Calculated properties

With the RPA on a reaction (on r2SCAN's orbitals, with some energies from r2SCAN), we obtain for Sc2GeTe (space group R-3m) (reaction: uptake_H2) (remark: with the correction of another form of a product) an exothermicity of H₂ uptake (RPA) of 0.42 eV per molecule. Calculations on orthorhombic TiSi (titanium monosilicide) (space group #63) with the RPA on a reaction (on r2SCAN's orbitals) yield an exothermicity of H₂ uptake (RPA) of 0.00 eV per molecule. Calculations on tetragonal Ti₃Rh₂ (space group #123) with the RPA on a reaction (on r2SCAN's orbitals) yield an exothermicity of H₂ uptake (RPA) of 1.27 eV per molecule.